r²SCAN predicts that intermetallic V5CoRu6 (space group #65) has a formation energy of -0.26 eV/atom.
r²SCAN predicts that Rh2GeAs (space group Pmc21) has a volume of 15.3 Å³/atom.
r²SCAN predicts that Rh2RuO6 (space group P42/mnm) has an elastic constant (C11) of 311 GPa, an elastic constant (C12) of 245 GPa, an elastic constant (C13) of 188 GPa, an elastic constant (C33) of 574 GPa, an elastic constant (C44) of 119 GPa and an elastic constant (C66) of 213 GPa.
r²SCAN predicts that Ca2Ni12Si7 (space group P-6) has a reflectance (450 nm) of 47 %, a reflectance (550 nm) of 51 %, a reflectance (633 nm) of 53 % and a reflectance (650 nm) of 55 %.
r²SCAN+U gives lanthanum iron aluminum oxide (La2FeAlO6) (space group #148) a distance to the next valence band of its spin of 0.00 eV.
r²SCAN+U+rVV10 predicts that lithium iron chloride (LiFe2Cl6) (space group #5) has a largest spin moment within a sphere of 3.88 μB, a mean spin splitting in the top 1 eV of filled states of 0.017 eV, a mean spin splitting in the bottom 1 eV of empty states of 0.005 eV and a best other order less best altermagnet of 0.1 meV per magnetic atom.
r²SCAN+rVV10 gives thorium diselenide (space group #62) a distance to the next valence band of 0.04 eV.
r²SCAN predicts that strontium uranium oxide (Sr2UO5) (space group #14) has a mean Bader charge (Sr) of 1.63 e, a mean Bader charge (U) of 2.95 e and a mean Bader charge (O) of -1.24 e.
HSE06 predicts that intermetallic CsK3ZnBi2 (space group #194) has a calculated band gap of 1.07 eV.
r²SCAN+U gives CrAsO4 (space group Cmcm) a calculated band gap of 2.53 eV.
r²SCAN predicts that cerium copper germanide (CeCu2Ge2) (space group #139) has a permittivity at 633 nm (ε1) of 0.15 and a permittivity at 633 nm (ε2) of 19.
r²SCAN predicts that intermetallic Y3ScMg6 (space group #11) has a hydrostatic bulk modulus of 43.7 GPa.
r²SCAN+U shifted to the HSE06 gap gives Cs2RbMo3F12 (space group R-3m) an onset of direct absorption at 1 per μm of 4.44 eV, a calculated onset above band gap of 1.08 eV, an onset of direct absorption at 10 per μm of 7.40 eV, a direct absorption at 589 nm of 0.00 per μm and an efficiency of an ideal solar cell 0.5 μm thick by direct absorption of 0.1 %.
r²SCAN+rVV10 predicts that C14H16N14Zn (space group #12) has an energy above hull of 251 meV/atom, a cohesive energy of 4.72 eV/atom and a density of 1.57 g/cm³.
r²SCAN predicts that intermetallic Sc2Zn6Sn3 (space group #189) has a states at Fermi level with spin-orbit coupling of 0.22 per eV per atom.
r²SCAN+rVV10 gives CaSn4Se6 (space group P1) a nearest neighbours (Sn–Se) of 2.48 Å and a nearest neighbours (Ca–Se) of 2.94 Å.